Q: What does PBE+U give for monoclinic LaVI<sub>5</sub>O<sub>16</sub> (space group P2<sub>1</sub>/c, monoclinic)?
A: The net magnetization is 0.04 μB/atom.

Task: estimate the BEEF-vdW result for 3C-SiC (space group F-43m, cubic).
Answer: transverse optical phonon frequency at the Γ point 779 cm⁻¹
Experiment gives SiC (F-43m) a zone-centre TO phonon of 796 cm⁻¹ (3C, bulk value).